crystal & symmetry & case & observed & method & remark & result \\
\hline
GeBi$_{2}$Te$_{4}$ & No. 166 & ultrathin sheet, 1 ML & - & PW91 & - & electron affinity 4.22 eV \\
WSiC2 & P63mc & (11-20) surface, 7.8 Å film & - & PBE & - & surface formation energy 1.91 J/m² \\
Mg2SnGeO6 & R3 & Ga substituting for Ge, 1 in 4 & - & PBE & - & net spin magnetization integrated over the cell 0.982 μB; largest on-site spin moment 0.099 μB \\
(11$\bar{2}$0) CoNi surface & No. 166 & slab thickness = 4.9 Å & - & PBEsol & - & density of electronic states g(E) within roughly 0.2 eV on either side of the Fermi level 1.361 states/eV per atom; largest on-site spin moment 1.897 μB \\
AlN & Cmc21 & Cd substituting for Al, under +3% of biaxial strain in the (10-10) plane, 12.5% Cd & undoped AlN (hexagonal): band gap = 6.2 eV (300 K, direct) & PBEsol & - & calculated widest band gap in the vicinity of the Fermi level 2.557 eV; calculated energy gap between occupied and unoccupied states 0.000 eV \\
delafossite AgGaO$_{2}$ & No. 166 & - & AgGaO2 (β, Pna21): band gap = 2.1 eV & PBEsol+D3 & - & calculated minimum direct band gap 1.846 eV \\
ordered Si$_{0.5}$Ge$_{2.5}$N$_{4}$ & No. 6 & neutral nitrogen vacancy (site 5 of 8), 28-atom supercell & - & PBE & doubtful & net spin magnetization integrated over the cell 0.386 μB; largest on-site spin moment 0.054 μB \\
In$_{3}$Al$_{2}$As$_{4}$Sb & No. 8 & neutral arsenic vacancy (site 2 of 4), 30-site supercell, all Δμ = 0 relative to the elemental phases & - & PBE+D3(BJ) & doubtful: it includes the strain energy of another functional's geometry & formation enthalpy 1.93 eV \\